Computed values

Compound  Symmetry  Case  Functional  Remark  Result
ZrIr4Ga  F-43m, No. 216  -  DFT (LDA)  -  density of states within about 0.2 eV of the Fermi energy 0.974 states/eV per atom
YNi2B2C  I4/mmm  at 15 GPa  DFT-PBEsol  -  density of states within about 0.2 eV of the Fermi energy 0.427 states/eV per atom
Pd2CoNi  P3m1  on the lattice of Fe2CoNi  AM05  -  density of states within about 0.2 eV of the Fermi energy 1.036 states/eV per atom; ⟨vF⟩ 3.414 10⁵ m/s; spin polarization near the Fermi level -59.53 %; highest spin magnetic moment among all atomic sites 1.680 μ_B
Nd2VCrO6  P4/mmm, No. 123  at 4 GPa  DFT-PBE  -  density of states within about 0.2 eV of the Fermi energy 1.426 states/eV per atom; spin polarization near the Fermi level 90.87 %; highest spin magnetic moment among all atomic sites 3.158 μ_B
C54 TiGe2  Fddd  -  optB88-vdW  -  density of states within about 0.2 eV of the Fermi energy 0.384 states/eV per atom
TiMo3N4  P-6m2, No. 187  biaxial ε∥ = +1.5%, (0001) plane  DFT-r2SCAN  -  density of states within about 0.2 eV of the Fermi energy 0.465 states/eV per atom
Mn2Fe3Co3  Pmm2, No. 25  +1.2% uniaxial deformation along [100]  DFT-r2SCAN  -  density of states within about 0.2 eV of the Fermi energy 1.048 states/eV per atom; spin polarization near the Fermi level -48.70 %; highest spin magnetic moment among all atomic sites 2.928 μ_B
FeRu  P4/mmm, No. 123  -  DFT-PBE  doubtful  density of states within about 0.2 eV of the Fermi energy 1.427 states/eV per atom; ⟨vF⟩ 4.261 10⁵ m/s
MnPdCoCu5  Pmm2, No. 25  -  DFT-PBEsol  -  density of states within about 0.2 eV of the Fermi energy 0.620 states/eV per atom; spin polarization near the Fermi level -32.25 %; highest spin magnetic moment among all atomic sites 3.255 μ_B
Sr4In2PN  Amm2, No. 38  +1% uniaxial deformation along [100]  DFT-r2SCAN  doubtful: the average over energy may be far from the value at the Fermi level itself, and can even change the other way  density of states within about 0.2 eV of the Fermi energy 0.464 states/eV per atom
PtAgGa4  P4/mmm  -  DFT (LDA)  -  density of states within about 0.2 eV of the Fermi energy 0.385 states/eV per atom
HfW  Cmmm, No. 65  -  DFT (LDA)  -  density of states within about 0.2 eV of the Fermi energy 1.117 states/eV per atom; ⟨vF⟩ 5.432 10⁵ m/s